## the transition state of the gas-phase protolysis Hf(CH3O)4 + N2H4 → Hf(NH2NH)(CH3O)3 + CH3OH, singlet path
ωB97X-D3(BJ) results
imaginary frequency magnitude: 960 cm-1
net Hirshfeld charge on the first reactant moiety: -0.15 e

## gaseous Mo(OSi(NH2)3)(N(CH3)2)3
ωB97M-V//ωB97X-D3(BJ) results
ground-state spin multiplicity (2S+1): 3